{"compound": "a-InGaZnO₄ at a low density of 4.75 g/cm³", "system": "O atom (of a hydroxyl; neighbours In at 2.24 Å (which has 6 O), In at 2.25 Å (6 O), In at 2.26 Å (5 O); H at 0.976 Å; 0.98 Å from the defect) at interstitial H (charge -1; as a hydroxyl; nearest metals In at 2.7 Å, In at 2.8 Å, In at 2.8 Å, Ga at 2.8 Å and Ga at 2.9 Å)", "method": "HSE06 ΔSCF on r²SCAN geometries", "remark": "a learned potential made the glass; it may ionize in a larger cell; metals trap two of the electrons, and in HSE06 such forms are almost never as stable as charge +1; includes a lasting rearrangement of the glass; without the cell's charged background, about 0.2 eV higher per unit of positive charge", "O 1s core-level shift (CLS) from the mean O binding energy in the pristine film [eV]": 1.80}
{"compound": "amorphous Ga2O3", "system": "O atom (neighbours Ga at 1.92 Å (which has 5 O), Ga at 1.94 Å (6 O), Ga at 1.96 Å (5 O); 3.09 Å from the defect) at an O vacancy holding one H (charge +1; as H on metal; the missing O was bonded to 3 Ga; nearest metals Ga at 1.7 Å, Ga at 1.8 Å, Ga at 2.4 Å, Ga at 3.0 Å and Ga at 3.1 Å)", "method": "LAK ΔSCF on r²SCAN geometries", "remark": "not checked against measurements; a learned potential made the glass; includes a lasting rearrangement of the glass; without the cell's charged background, about 0.2 eV higher per unit of positive charge", "O 1s core-level shift (CLS) from the mean O binding energy in the pristine film [eV]": -1.02}
{"compound": "wurtzite zinc oxide", "system": "Cu replacing Zn complexed with Sn replacing Zn, charge +1, atom: O with 1 Sn at 1.98 Å and 3 Zn at 2.05 to 2.10 Å, 2.0 Å from the defect", "method": "PBEsol ΔSCF on r²SCAN geometries", "remark": "such values missed their lab check", "O 1s core-level binding energy shift from the defect-free crystal [eV]": 1.08}
{"compound": "bixbyite indium(III) oxide", "system": "Ag replacing In, charge 0, on the In site with 6 O at 2.13 to 2.23 Å, atom: O with 3 In at 2.06 to 2.13 Å and 1 Ag at 2.53 Å, 2.5 Å from the defect", "method": "r²SCAN ΔSCF", "remark": "such values missed their lab check", "O 1s core-level binding energy shift from the defect-free crystal [eV]": -0.62, "initial-state term of ΔEB(O 1s) (defective minus perfect crystal) [eV]": -0.68, "ΔEB(O 1s) due to final-state effects (vs. the pristine host) [eV]": 0.06}
{"compound": "zircon (ZrSiO₄)", "system": "Zr vacancy, charge -2, atom: O with 1 O at 1.49 Å and 1 Si at 1.70 Å, 1.9 Å from the defect", "method": "r²SCAN ΔSCF", "remark": "such values missed their lab check; less sure, as charge may have moved towards the hole", "O 1s core-level binding energy shift from the defect-free crystal [eV]": 1.47, "ΔEB(O 1s) due to final-state effects (vs. the pristine host) [eV]": -0.13}
{"compound": "m-hafnia", "system": "interstitial O, charge 0, on the O site with 3 Hf at 2.04 to 2.14 Å, atom: O with 1 O at 1.49 Å and 3 Hf at 2.15 to 2.28 Å, bonded to the defect's own O", "method": "r²SCAN ΔSCF", "remark": "such values missed their lab check", "O 1s core-level shift relative to the same site in the perfect crystal [eV]": 2.63, "O 1s core-level shift with respect to the site-averaged pristine bulk value [eV]": 2.38, "initial-state term of ΔEB(O 1s) (defective minus perfect crystal, same site) [eV]": 2.60, "final-state contribution to the O 1s core-level shift relative to the same site in the perfect crystal [eV]": 0.03}
{"compound": "a-In–Ga–Zn–O with cation ratio In:Ga:Zn = 2:1:3", "system": "O atom (of those within 4 Å) whose 1s level changes most at an O vacancy holding one H (charge -1; with two electrons trapped on metals)", "method": "r²SCAN ΔSCF", "remark": "not checked against measurements; a learned potential made the glass; without the cell's charged background, about 0.2 eV higher per unit of positive charge; some sites may ionize in a larger cell; some sites include a lasting rearrangement of the glass; most sites are probably less stable than at charge +1", "O 1s core-level shift (CLS) averaged over 6 sites and referenced to the mean O binding energy in the defect-free film [eV]": -0.26, "O 1s chemical shift with respect to the average O 1s binding energy in the defect-free film, lowest of 6 sites [eV]": -0.85, "Eb(O 1s, highest of 6 sites) − Eb(O 1s, defect-free film mean) [eV]": 0.27}
{"compound": "Al2O3 on Si(001)", "system": "O atom (bonded to 1 Si at 1.61 Å and 1 Al at 1.69 Å with an angle of 145°; 0.5 Å into the amorphous Al2O3 from the interface) in a stack", "method": "PBEsol ΔSCF on HSE06 geometries", "remark": "atoms' shifts narrowly missed their lab check; one small model of the interface", "O 1s core-electron binding energy shift (ΔCEBE), with the a-Al₂O₃ interior average set to zero [eV]": -0.83, "O 1s BE shift due to initial-state effects, relative to the average BE inside the a-Al₂O₃ layer [eV]": -0.32, "O 1s final-state shift vs. the mean BE inside the a-Al₂O₃ layer [eV]": -0.51}
{"compound": "α-aluminum oxide", "system": "Ta at an interstitial site, charge +3, atom: O with 2 Al at 1.80 to 1.82 Å and 1 Ta at 1.90 Å, 1.9 Å from the defect", "method": "r²SCAN ΔSCF", "remark": "such values missed their lab check", "O 1s core-level binding energy shift from the defect-free crystal [eV]": 0.91, "initial-state term of ΔEB(O 1s) (defective minus perfect crystal) [eV]": 1.39, "ΔEB(O 1s) due to final-state effects (vs. the pristine host) [eV]": -0.48}
{"compound": "a-In–Ga–Zn–O with cation ratio In:Ga:Zn = 1:3:6", "system": "O atom (neighbours Ga at 1.85 Å (which has 4 O), Zn at 1.89 Å (4 O), Zn at 1.94 Å (4 O)), no defects, quench #3", "method": "HSE06 ΔSCF on r²SCAN geometries", "remark": "not checked against measurements; a learned potential made the glass", "O 1s core-level shift (CLS) from the mean O binding energy in the pristine film [eV]": -0.22}
{"compound": "amorphous In-Ga oxide (In:Ga = 2:1)", "system": "O atom (of a hydroxyl; neighbours In at 2.17 Å (which has 6 O), In at 2.21 Å (6 O), In at 2.34 Å (6 O); H at 1.007 Å; 1.01 Å from the defect) at interstitial H (charge -1; as a hydroxyl; nearest metals In at 2.4 Å, In at 2.6 Å, In at 2.7 Å, In at 2.8 Å and Ga at 3.1 Å)", "method": "LAK ΔSCF on r²SCAN geometries", "remark": "a learned potential made the glass; metals trap two of the electrons, and in HSE06 such forms are almost never as stable as charge +1; without the cell's charged background, about 0.2 eV higher per unit of positive charge", "O 1s core-level shift (CLS) from the mean O binding energy in the pristine film [eV]": 1.43}
{"compound": "Ir(111) (clean surface)", "system": "O atom (bonded to H and C, and to Ir of the surface) of intact adsorbed MeOH, adsorbate coverage of 0.98 per nm²", "method": "r²SCAN ΔSCF on r²SCAN+rVV10 geometries", "remark": "not checked against measurements", "core-level O 1s binding-energy shift (relative to O bonded to H and C in gaseous MeOH, after adding the adsorbate-free surface's work function) [eV]": -0.61, "initial-state part of the O 1s shift (relative to O bonded to H and C in gaseous MeOH, after adding the adsorbate-free surface's work function) [eV]": 2.92, "final-state (screening) part of the O 1s shift (relative to O bonded to H and C in gaseous MeOH, after adding the adsorbate-free surface's work function) [eV]": -3.53}
{"compound": "(010)-oriented monoclinic HfO₂ between two (001)-oriented TiN electrodes", "system": "O atom (bonded to 3 Hf at 2.04 to 2.15 Å; 3.1 Å from the defect's centre; 4.4 Å into the monoclinic HfO2(010) from the electrode's outer plane) at an O vacancy (4.3 Å into the monoclinic HfO2(010) from the electrode's outer plane) in a stack", "method": "LAK ΔSCF on r²SCAN geometries", "remark": "atoms' shifts narrowly missed their lab check; one small model of the interface; the stack has a lower, rebuilt form; includes a wider rearrangement of the stack; the shift's zero is unsure by a few tenths of an eV", "O 1s BE shift (zero at the mean line of defect-free monoclinic HfO₂(010), 3–5.5 Å from the metal) [eV]": 0.53}
{"compound": "C-type yttria", "system": "N replacing O complexed with H at an interstitial site, charge 0, atom: O with 4 Y at 2.23 to 2.37 Å, 2.9 Å from the defect", "method": "HSE06 ΔSCF on r²SCAN geometries", "remark": "such values missed their lab check", "O 1s core-level binding energy shift from the defect-free crystal [eV]": -0.09}
{"compound": "bare NiAl(110)", "system": "O atom (bonded to C and Si, and to Al of the surface; O-C 1.45 Å, O-Si 1.74 Å, O-surface Al 2.07 Å) of intact adsorbed Si(OEt)4, coverage 1.08 per nm²", "method": "PBEsol ΔSCF on r²SCAN+rVV10 geometries", "remark": "not checked against measurements; partly dissociated, with a bond stretched by over 18%", "core-level O 1s binding-energy shift (relative to O bonded to C and Si in gaseous Si(OEt)4, after adding the adsorbate-free surface's work function) [eV]": -0.24}
{"compound": "amorphous gallium zinc oxide with an atomic Ga:Zn ratio of 2:1", "system": "O atom (neighbours Ga at 1.90 Å (which has 4 O), Ga at 1.93 Å (5 O), Zn at 2.05 Å (6 O), Zn at 2.12 Å (4 O)), no defects, quench #1", "method": "HSE06 ΔSCF on r²SCAN geometries", "remark": "not checked against measurements; a learned potential made the glass", "O 1s core-level shift (CLS) from the mean O binding energy in the pristine film [eV]": -0.26}
{"compound": "amorphous indium gallium oxide with an atomic In:Ga ratio of 1:2", "system": "O atom (of a hydroxyl; neighbours Ga at 2.08 Å (which has 6 O), Ga at 2.09 Å (6 O), In at 2.26 Å (4 O); H at 0.969 Å; 0.97 Å from the defect) at interstitial H (charge -1; as a hydroxyl; nearest metals Ga at 2.3 Å, Ga at 2.5 Å, In at 2.7 Å, Ga at 2.9 Å and In at 3.1 Å)", "method": "r²SCAN ΔSCF", "remark": "a learned potential made the glass; metals trap two of the electrons, and in HSE06 such forms are almost never as stable as charge +1; without the cell's charged background, about 0.2 eV higher per unit of positive charge", "O 1s core-level shift (CLS) from the mean O binding energy in the pristine film [eV]": 1.68}
{"compound": "HfO₂/SiO₂ on strained Si₀.₇₅Ge₀.₂₅(001) lattice-matched in plane to Si", "system": "O atom (bonded to 1 Si at 1.61 Å and 2 Hf at 2.11 to 2.26 Å; 0.4 Å into the amorphous SiO2 from the SiO2/HfO2 interface nearest the channel's lower face) in a stack", "method": "r²SCAN ΔSCF on HSE06 geometries", "remark": "atoms' shifts narrowly missed their lab check; one small model of the interface; the alloy is an ordered stand-in", "O 1s binding energy minus its mean inside the amorphous SiO₂ on the top side of the channel [eV]": -0.38}
{"compound": "TaN(001)/m-HfO₂(001)/TaN(001) MIM structure", "system": "O atom (bonded to 2 Hf at 1.93 to 2.15 Å and 1 Ta at 2.11 Å; 2.0 Å into the monoclinic HfO2(001) from the electrode's outer plane) in a stack", "method": "r²SCAN ΔSCF", "remark": "atoms' shifts narrowly missed their lab check; one small model of the interface; the stack has a lower, rebuilt form; the shift's zero is unsure by a few tenths of an eV", "O 1s core-electron binding energy shift (ΔCEBE), zeroed at the mean 3 to 5.5 Å from the metal in the monoclinic HfO₂(001) layer [eV]": -0.31}
{"compound": "amorphous Al₂O₃ film on amorphous InGaZnO₄", "system": "O atom (bonded to 1 H at 0.98 Å, 1 Ga at 1.91 Å and 1 Zn at 1.92 Å; bonded to the added H; 1.7 Å into the amorphous InGaZnO4 from the interface) at an O vacancy with added 2 H (charge +4; 1.8 Å into the amorphous InGaZnO4 from the interface) in a stack", "method": "r²SCAN ΔSCF on HSE06 geometries", "remark": "atoms' shifts narrowly missed their lab check; one small model of the interface; includes a wider rearrangement of the stack; atoms move off their sites; the passivant doesn't stay bonded at the defect; the defect has rebonded away from its first site", "O 1s chemical shift from the average binding energy in the bulk-like region of the amorphous InGaZnO₄ in the absence of the defect [eV]": 2.73}
{"compound": "a-In–Ga–Zn–O with cation ratio In:Ga:Zn = 1:1:2", "system": "O atom (neighbours Ga at 1.83 Å (which has 4 O), Ga at 1.84 Å (4 O), In at 2.21 Å (6 O)), no defects, quench #1", "method": "r²SCAN ΔSCF", "remark": "not checked against measurements; a learned potential made the glass", "O 1s core-level shift (CLS) from the mean O binding energy in the pristine film [eV]": 0.46}
{"compound": "amorphous indium gallium oxide with an atomic In:Ga ratio of 1:1", "system": "O atom (of a hydroxyl; neighbours Ga at 2.13 Å (which has 5 O), In at 2.24 Å (5 O), In at 2.36 Å (6 O), In at 2.57 Å (6 O); H at 1.011 Å; 1.01 Å from the defect) at interstitial H (charge -1; as a hydroxyl; nearest metals Ga at 2.5 Å, In at 2.6 Å, In at 2.8 Å, In at 2.9 Å and In at 3.0 Å)", "method": "r²SCAN ΔSCF", "remark": "a learned potential made the glass; metals trap two of the electrons, and in HSE06 such forms are almost never as stable as charge +1; includes a lasting rearrangement of the glass; without the cell's charged background, about 0.2 eV higher per unit of positive charge", "O 1s core-level shift (CLS) from the mean O binding energy in the pristine film [eV]": 0.65}
{"compound": "amorphous In-Ga-Zn oxide (In:Ga:Zn = 4:2:3)", "system": "O atom (neighbours Ga at 1.84 Å (which has 4 O), Ga at 1.86 Å (4 O), Ga at 1.94 Å (5 O)), defect-free, quenched sample 4", "method": "HSE06 ΔSCF on r²SCAN geometries", "remark": "not checked against measurements; a learned potential made the glass", "O 1s core-level shift (CLS) from the mean O binding energy in the pristine film [eV]": 0.69}
{"compound": "amorphous indium zinc oxide with an atomic In:Zn ratio of 1:3", "system": "O atom (neighbours Zn at 1.91 Å (which has 4 O), Zn at 1.93 Å (4 O), Zn at 2.00 Å (4 O), In at 2.11 Å (6 O)), no defects, quench #3", "method": "r²SCAN ΔSCF", "remark": "not checked against measurements; a learned potential made the glass", "O 1s core-level shift (CLS) from the mean O binding energy in the pristine film [eV]": 0.07}